When Cu2 Mg1 Se4 Si1 [I-42m] is calculated with OFR2, the hole mass (harmonic mean over directions) is 0.385 m_e.
When AsS2 [C2/m] (+2% uniaxial strain along [010], other dimensions held) is calculated with rev-vdW-DF2, the hole mass (harmonic mean over directions) is 0.441 m_e, the energy relative to the unstrained cell is 2.316 meV/atom and the uniaxial stress, positive in tension is 1.648 GPa.
When Mg1 Pb4 S1 Se4 [I4/m] is calculated with r2SCAN meta-GGA, the hole mass (harmonic mean over directions) is 0.225 m_e.
When AuIF6 [Immm] is calculated with vdW-DF3-opt2 (remark: doubtful), the hole mass (harmonic mean over directions) is 0.514 m_e.
When Ag1 Al1 Br3 F1 [P1] is calculated with MS2, the hole mass (harmonic mean over directions) is 1.839 m_e.
When alpha-As2Te3 [C2/m] (strained +3% in shear between [001] and [010]) is calculated with r²SCAN+D3(BJ), the hole mass (harmonic mean over directions) is 0.148 m_e, the energy relative to the unstrained cell is 2.911 meV/atom and the shear stress is 1.067 GPa. Experiment gives unstrained As2Te3 (C2/m) a hole mass of 0.5 m_e.
When Cd2 Mg1 Te3 [Cc] (uniaxial strain ∥ [010]: +0.5%) is calculated with r2SCAN meta-GGA, the hole mass (harmonic mean over directions) is 0.302 m_e, the energy relative to the unstrained cell is 0.085 meV/atom and the uniaxial stress, positive in tension is 0.194 GPa.
We ran OFR2 on B1 Mg3 N3 [P4/mmm] (remark: doubtful) and found that its hole mass (harmonic mean over directions) is 0.773 m_e.